crystal & symmetry & functional & remark & result \\
\hline
TaNb2AsBi2 & Imm2 & r2SCAN0 & - & average volume per atom 21 Å^3/atom \\
Hg3Zn2Se5 & Imm2 & HSE06 hybrid DFT & - & computed minimum vertical band gap 0.631 eV \\
ZrPtIn5 & P4/mmm & PET-MAD-S 1.6 (machine-learned potential) & without LO-TO splitting & maximum zone-center phonon frequency (no LO-TO splitting) 169 cm⁻¹ \\
Cu2GaAlO4 & P-3m1 & PBEsol+U+D3 & doubtful & hole effective mass (harmonic mean over directions) 2.901 m0 \\